PET-OMat-S (machine-learned potential) gives Sc<sub>2</sub>AgS<sub>4</sub> [I4/mmm, #139] a volume of 21.8 Å³ per atom. r²SCAN gives ZnPbSTe [P4/mmm, #123] (at p = 1 GPa) a volume of 25.2 Å³ per atom. PW91 gives VGe<sub>3</sub> [Pm-3n, #223] a volume of 16.7 Å³ per atom. PBE+D3(BJ) gives In<sub>2</sub>SeS [R3m, #160] a volume of 27.8 Å³ per atom.